Calculations on Au8In3Ge2 (C2/m, No. 12) with r2SCAN yield a mean Bader charge (Au) of -0.44 e, a mean Bader charge (In) of 0.83 e and a mean Bader charge (Ge) of 0.53 e.